Simulation summary

BaAu₂NbS₄ [I4/mmm] / r2SCAN / volume: 27.9 Å³/atom
Sn₃VO₅ [Pmmn] / r2SCAN+U+rVV10 / volume: 14.7 Å³/atom
NiAuTe [P4/nmm] / r2SCAN+rVV10 / volume: 20.7 Å³/atom
NbMoMn₃P₅ [C222₁] / r2SCAN+rVV10 / volume: 14.7 Å³/atom
SnReCl₆ [P3̄1c] / r2SCAN+rVV10 / volume: 28.3 Å³/atom
Mg₂MoO₅ [P1̄] / r2SCAN / volume: 10.9 Å³/atom
PtTi2Te4 [P2/m] / r2SCAN+rVV10 / volume: 26.3 Å³/atom
AlIrO₃ [R3c] / r2SCAN / volume: 9.8 Å³/atom
NbSn [C2/m], spin polarisation off / r2SCAN / volume: 21.6 Å³/atom
Ca₅Zr₃Ge₇TeO₂₈ [Pm], spin polarisation off / r2SCAN / volume: 10.9 Å³/atom
CoPdCu₃Zn₃ [R3m] / r2SCAN / volume: 12.6 Å³/atom
Mn₂₂IrB₆ [Fm3̄m] / r2SCAN / volume: 11.3 Å³/atom
CuNiF₇ [P1̄] / r2SCAN / volume: 12.1 Å³/atom
Y₂Sc₃Ni₃ [Pbcm] / r2SCAN / volume: 20.3 Å³/atom
CaAlC2 [C2/m] / r2SCAN+rVV10 / volume: 15.5 Å³/atom
Ta4N [R-3m] / r2SCAN / volume: 15.5 Å³/atom